Re₃As₇ (space group #229) by DFT (r2SCAN) → nearest neighbours (As–As) 2.56 Å, nearest neighbours (Re–As) 2.57 Å
Ba₈AuO₂ (space group #12) by r²SCAN+rVV10 → nearest neighbours (Ba–O) 2.44 Å, nearest neighbours (Ba–Au) 3.23 Å
BaLaPd₂In₄ (space group #38) by DFT (r2SCAN) → nearest neighbours (Pd–In) 2.78 Å, nearest neighbours (Ba–Pd) 3.06 Å, nearest neighbours (La–Pd) 3.06 Å
ordered Rb₁.₅K₁.₅Bi (space group #156) by r²SCAN+rVV10 → nearest neighbours (K–Bi) 3.57 Å, nearest neighbours (Rb–K) 3.65 Å, nearest neighbours (Rb–Bi) 3.66 Å
Y₂RuSn₂ (space group #12) by DFT (r2SCAN) → nearest neighbours (Ru–Sn) 2.63 Å, nearest neighbours (Y–Ru) 3.06 Å
HgICl₂ (space group #2) by r²SCAN+rVV10 → nearest neighbours (Hg–Cl) 2.30 Å, nearest neighbours (I–I) 2.79 Å
In₂UI₈ (space group #12) by r²SCAN+rVV10 → nearest neighbours (In–I) 2.69 Å, nearest neighbours (U–I) 2.91 Å
K₃FeV₂O₈ (space group #164) by r²SCAN+U → nearest neighbours (V–O) 1.65 Å, nearest neighbours (Fe–O) 2.03 Å, nearest neighbours (K–O) 2.57 Å
CdH10C8O12 (space group P-1) by r²SCAN+rVV10 → nearest neighbours (H–O) 0.98 Å, nearest neighbours (C–O) 1.24 Å, nearest neighbours (Cd–O) 2.24 Å
BiZnInF₆ (space group #149) by DFT (r2SCAN) → nearest neighbours (Zn–F) 2.04 Å, nearest neighbours (Bi–F) 2.27 Å, nearest neighbours (In–F) 2.77 Å
V2AsN (space group P63/mmc) by DFT (r2SCAN) → nearest neighbours (V–N) 2.06 Å, nearest neighbours (V–As) 2.58 Å
Ti10RhSb5 (space group I422) by DFT (r2SCAN) → nearest neighbours (Rh–Sb) 2.63 Å, nearest neighbours (Ti–Ti) 2.63 Å, nearest neighbours (Ti–Sb) 2.75 Å, nearest neighbours (Ti–Rh) 2.77 Å
CdNiF₆ (space group #148) by r²SCAN+U → nearest neighbours (Ni–F) 1.78 Å, nearest neighbours (Cd–F) 2.23 Å
Hf₂ZrCo (space group #63) by DFT (r2SCAN) → nearest neighbours (Hf–Co) 2.56 Å, nearest neighbours (Zr–Co) 2.66 Å
KH₂PO₄ (space group #13) by DFT (r2SCAN) → nearest neighbours (H–O) 0.99 Å, nearest neighbours (P–O) 1.49 Å, nearest neighbours (K–O) 2.60 Å
C₉H₁₄O₂ (space group #4) by r²SCAN+rVV10 → nearest neighbours (H–O) 0.98 Å, nearest neighbours (C–H) 1.09 Å, nearest neighbours (C–O) 1.22 Å, nearest neighbours (C–C) 1.51 Å
Rb₃Ca₂Br₇ (space group #139) by r²SCAN+rVV10 → nearest neighbours (Ca–Br) 2.81 Å, nearest neighbours (Rb–Br) 3.34 Å
Sc₂(SeO₄)₃ (space group #14) by DFT (r2SCAN) → nearest neighbours (Se–O) 1.63 Å, nearest neighbours (Sc–O) 2.06 Å
MgZr₂Au₂ (space group #127) by DFT (r2SCAN) → nearest neighbours (Zr–Au) 2.78 Å, nearest neighbours (Mg–Au) 2.96 Å
YZrZn (space group #63) by DFT (r2SCAN) → nearest neighbours (Zr–Zn) 2.97 Å, nearest neighbours (Y–Zn) 3.02 Å
Bi6O8S (space group R-3) by DFT (r2SCAN) → nearest neighbours (Bi–O) 2.10 Å, nearest neighbours (Bi–S) 3.04 Å
Co₃NiAlGe₃ (space group #146) by DFT (r2SCAN) → nearest neighbours (Co–Ge) 2.33 Å, nearest neighbours (Ni–Ge) 2.36 Å, nearest neighbours (Co–Al) 2.43 Å
PdHg₄ (space group #229) by DFT (r2SCAN) → nearest neighbours (Pd–Hg) 2.72 Å
SrIrAl₂ (space group #160) by DFT (r2SCAN) → nearest neighbours (Ir–Al) 2.51 Å, nearest neighbours (Sr–Ir) 3.13 Å
C16H10F8I2O3S (space group P-1) by r²SCAN+rVV10 → nearest neighbours (C–I) 2.07 Å
Ca₂Ni₅Ga₄ (space group #69) by DFT (r2SCAN) → nearest neighbours (Ni–Ga) 2.35 Å, nearest neighbours (Ca–Ga) 3.04 Å
Y₃Ni₂Au (space group #123) by DFT (r2SCAN) → nearest neighbours (Y–Ni) 2.93 Å, nearest neighbours (Y–Au) 3.08 Å
cubic inverse Heusler Mn2RhSn (space group F-43m) by DFT (r2SCAN) → nearest neighbours (Mn–Mn) 2.74 Å, nearest neighbours (Mn–Rh) 2.74 Å, nearest neighbours (Mn–Sn) 2.74 Å
C₁₄H₃₂B₂CoO₁₈ (space group #2) by r²SCAN+rVV10 → nearest neighbours (H–O) 0.97 Å, nearest neighbours (H–C) 1.08 Å, nearest neighbours (C–O) 1.26 Å, nearest neighbours (B–O) 1.36 Å, nearest neighbours (C–C) 1.38 Å, nearest neighbours (Co–O) 2.03 Å
inverse perovskite Ti₃InC by DFT (r2SCAN) → nearest neighbours (Ti–C) 2.12 Å, nearest neighbours (Ti–In) 2.99 Å
Zr₅Pb₃As (space group #193) by DFT (r2SCAN) → nearest neighbours (Zr–As) 2.71 Å, nearest neighbours (Zr–Zr) 3.02 Å, nearest neighbours (Zr–Pb) 3.04 Å
GePTe (space group Pnna) by r²SCAN+rVV10 → nearest neighbours (P–P) 2.22 Å, nearest neighbours (Ge–P) 2.35 Å, nearest neighbours (Ge–Te) 2.56 Å